Simulation summary

Q: What does DFT-r2SCAN give for a neutral indium-on-copper antisite (site 2 of 2) in ordered Cu₃In₀.₅Ga₀.₅ [No. 187] (simulation box of 24 atoms)?
A: The electronic DOS in a window of about ±0.4 eV centered on the Fermi energy is 0.287 states/eV per atom.

Task: estimate the DFT-r2SCAN result for a neutral tantalum vacancy in Ta₂Mn [No. 139] (simulation box of 27 atoms).
Answer: electronic DOS in a window of about ±0.4 eV centered on the Fermi energy 0.656 states/eV per atom